At the r²SCAN level, orthorhombic Ca$_2$TiO$_4$ in #32 shows a net spin moment of 0.0 μ_B/atom. According to r2SCAN+rVV10, Bi2ZnCl4 in R-3c has a net spin moment of 0.0 μ_B/atom. At the r²SCAN level, orthorhombic NbB$_3$O$_7$ in #35 shows a net spin moment of 0.0 μ_B/atom. At the r2SCAN+rVV10 level, orthorhombic OsC$_2$O$_2$I$_2$ in #61 shows a net spin moment of 0.0 μ_B/atom. At the r2SCAN+rVV10 level, cubic Li$_2$HgBr$_4$ in #227 shows a net spin moment of 0.0 μ_B/atom. According to r²SCAN, cubic CoO in #225 has a net spin moment of 0.0 μ_B/atom. According to r²SCAN, orthorhombic ZrGe$_2$ in #70 has a net spin moment of 0.0 μ_B/atom. At the r²SCAN level, Pt6In in P63/m shows a net spin moment of 0.0 μ_B/atom. According to r²SCAN, monoclinic Hf$_2$VCrC$_3$ in #8 has a net spin moment of 0.0 μ_B/atom. According to r2SCAN+rVV10, MoAlB MAB phase in Cmcm has a net spin moment of 0.0 μ_B/atom. According to r2SCAN+U, Mg11Ni24SnO36 in Cmmm has a net spin moment of 0.0 μ_B/atom. According to r2SCAN+rVV10, CrWO6 in C2/m has a net spin moment of 0.0 μ_B/atom.